Calculated properties

Task: estimate the B2GP-PLYP-D3(BJ)//ωB97X-D3(BJ) result for the gas-phase DEA reaction Ir(O)H2 + e⁻ → Ir(O)H⁻ + H (remark: not checked against measurements).
Answer: thermochemical onset at 0 K 0.80 eV

Q: What does B2GP-PLYP-D3(BJ)//ωB97X-D3(BJ) give for the gas-phase dissociative ionization e⁻ + NiF(dmamp) → NiF + dmamp⁺ (rearranged) + 2 e⁻ (dmamp: 1-dimethylamino-2-methyl-2-propoxo) (remark: not checked against measurements)?
A: The thermochemical onset at 0 K is 8.93 eV.

Q: What does r2SCAN-D4//ωB97X-D3(BJ) give for the gas-phase dissociative electron attachment e⁻ + Mo(NtBu)2(OH) → Mo(NtBu)(OH) + NtBu⁻ (remark: not checked against measurements)?
A: The thermochemical onset at 0 K is 4.15 eV.

Q: What does PBE0-D3(BJ)//ωB97X-D3(BJ) give for the gas-phase dissociative ionization e⁻ + α-terpinene → C7H9 (SMILES CC1=CC=[C]CC1) + iPr⁺ + 2 e⁻ (parent molecule: 1-isopropyl-4-methyl-1,3-cyclohexadiene)?
A: The thermochemical onset at 0 K is 11.45 eV.

Q: What does CCSD(T)//ωB97X-D3(BJ) give for the gas-phase ionizing electron–AlCl2(OSiH3) collision yielding AlCl2 + SiH3O⁺ + 2e (fragment ion rearranged) (remark: not checked against measurements)?
A: The thermochemical onset at 0 K is 11.96 eV.

Task: estimate the ωB97M-V//ωB97X-D3(BJ) result for the gas-phase dissociative electron attachment e⁻ + SnCl2(OiPr) → SnCl(OiPr)⁻ + Cl (remark: not checked against measurements).
Answer: thermochemical onset at 0 K 0.70 eV

Q: What does B2GP-PLYP-D3(BJ)//ωB97X-D3(BJ) give for the gas-phase dissociative ionization e⁻ + Ru(C2H4)(CO)3 → Ru(CO)3 + C2H4⁺ + 2 e⁻ (remark: not checked against measurements)?
A: The thermochemical onset at 0 K is 11.88 eV.

Task: estimate the CCSD(T)//ωB97X-D3(BJ) result for the gas-phase dissociative ionization e⁻ + SnMe(vinyl) → Sn(vinyl)⁺ + CH3 + 2 e⁻ (remark: not checked against measurements).
Answer: thermochemical onset at 0 K 9.12 eV

Task: estimate the ωB97M-V//ωB97X-D3(BJ) result for electron-impact ion-pair formation from gas-phase TaCl4(OH) yielding TaCl4⁺ and OH⁻ (remark: not checked against measurements).
Answer: thermochemical onset at 0 K 9.83 eV

Q: What does CCSD(T)//ωB97X-D3(BJ) give for the gas-phase dissociative ionization e⁻ + SiCl2(CO) → SiCl2⁺ + CO + 2 e⁻ (remark: not checked against measurements)?
A: The thermochemical onset at 0 K is 9.65 eV.

Q: What does ωB97M-V//ωB97X-D3(BJ) give for the gas-phase dissociative electron attachment e⁻ + SiMe2Et → SiMe2 + C2H5⁻ (remark: not checked against measurements)?
A: The thermochemical onset at 0 K is 2.63 eV.

Q: What does r2SCAN-D4//ωB97X-D3(BJ) give for the gas-phase dissociative ionization e⁻ + ZnH(NHtBu) → ZnH + NHtBu⁺ (rearranged) + 2 e⁻ (remark: not checked against measurements)?
A: The thermochemical onset at 0 K is 8.21 eV.

Q: What does CCSD(T)//ωB97X-D3(BJ) give for the gas-phase electron-impact dissociative ionization e + CBr3I → CBr3⁺ + I + 2e?
A: The thermochemical onset at 0 K is 9.48 eV.

Task: estimate the r2SCAN-D4//ωB97X-D3(BJ) result for the gas-phase DEA reaction SnOBr2 + e⁻ → SnBr2⁻ + O (remark: not checked against measurements).
Answer: thermochemical onset at 0 K 0.78 eV

Task: estimate the PBE0-D3(BJ)//ωB97X-D3(BJ) result for the gas-phase electron-impact dissociative ionization AlBr2I + e⁻ → I⁺ + AlBr2 + 2e⁻ (remark: not checked against measurements).
Answer: thermochemical onset at 0 K 13.70 eV

Task: estimate the CCSD(T)//ωB97X-D3(BJ) result for the gas-phase electron-impact dissociative ionization SbF5 + e⁻ → F⁺ + SbF4 + 2e⁻ (remark: not checked against measurements).
Answer: thermochemical onset at 0 K 21.85 eV

Q: What does ωB97M-V//ωB97X-D3(BJ) give for the gas-phase dissociative electron attachment e⁻ + TaF5(NCMe) → TaF4(NCMe)⁻ + F (NCMe: acetonitrile) (remark: not checked against measurements)?
A: The thermochemical onset at 0 K is 4.36 eV.

Task: estimate the CCSD(T)//ωB97X-D3(BJ) result for the H⁻ + SiO⁺ ion-pair channel of gas-phase Si(O)H under electron impact (remark: not checked against measurements).
Answer: thermochemical onset at 0 K 11.72 eV

Task: estimate the B2GP-PLYP-D3(BJ)//ωB97X-D3(BJ) result for the gas-phase dissociative electron attachment e⁻ + WOCl4(SMe2) → WCl4(SMe2)⁻ + O (remark: not checked against measurements).
Answer: thermochemical onset at 0 K 4.08 eV

Task: estimate the ωB97M-V//ωB97X-D3(BJ) result for dissociative ionization of gaseous In(SiCl3)Cl2 by electron impact to give InCl2 + SiCl3⁺ + 2 e⁻ (remark: not checked against measurements).
Answer: thermochemical onset at 0 K 10.33 eV

Task: estimate the PBE0-D3(BJ)//ωB97X-D3(BJ) result for dissociative electron attachment to gas-phase Co(SiH3)(CO)3 producing Co(SiH3)(CO)2⁻ and CO (remark: not checked against measurements; the double hybrid and the other functionals disagree).
Answer: thermochemical onset at 0 K -0.44 eV

Q: What does PBE0-D3(BJ)//ωB97X-D3(BJ) give for the gas-phase dissociative electron attachment e⁻ + Zr(NEt2)2 → Zr(NEt2) + NEt2⁻ (remark: not checked against measurements; a ground state's spin is unsure)?
A: The thermochemical onset at 0 K is 3.30 eV.

Q: What does ωB97M-V//ωB97X-D3(BJ) give for the gas-phase dissociative ionization e⁻ + iPrNH2 → CH3CHNH2⁺ + CH3 + 2 e⁻ (parent molecule: isopropylamine)?
A: The thermochemical onset at 0 K is 9.11 eV.

Task: estimate the ωB97M-V//ωB97X-D3(BJ) result for the gas-phase dissociative ionization e⁻ + SeH(tBu) → Se(tBu) + H⁺ + 2 e⁻ (remark: not checked against measurements).
Answer: thermochemical onset at 0 K 16.64 eV